Simulation summary

Formula & Symmetry & Functional & Formation energy referenced to the P-4m2 phases of InGaSb$_{2}$ and InAlSb$_{2}$ [meV atom⁻¹] \\
\hline
In3AlGa2Sb6 & C2 & GGA-PBEsol & 1.004 \\